- Ge2 Re1 Ru4 V3 (R-3m): r2SCAN D_calc 10.99 g/cc, energy above the lowest-energy combination of other phases 30 meV per atom, cohesive energy of the solid 5.84 eV atom⁻¹, N(EF) 0.38 per eV per atom
- LiBa2NpO6 (Fm-3m): r2SCAN+rVV10 formation energy -2.99 eV atom⁻¹
- TiOCl2 (titanyl chloride) (Imm2), (010) surface plane: r2SCAN+rVV10 specific surface energy 0.12 J/m2
- cubic rhodium silicide (P213): r2SCAN magnetic moment 0.00 μ_B/atom
- BaNiSi (Pnma), compare: structure: PBEsol against the same structure ΔE (PBEsol) with respect to the trial's reported lower-lying structure 8 meV per atom
- In in Ag at 505 °C and −1.5 GPa: PBEsol barriers and modes in the five-frequency model (remark: positive pressure is hydrostatic tension) solute diffusion coefficient as log₁₀ D (D in cm²/s) -13.43
- Al4 Li1 N1 O6 Sr1 (P31c): r2SCAN magnetic moment 0.00 μ_B/atom
- calcite-type ScBO3 (R-3c), (10-14) surface: r2SCAN ionisation energy IE at the slab's level of DFT 7.57 eV, χ (same functional as the slab calculation) 2.77 eV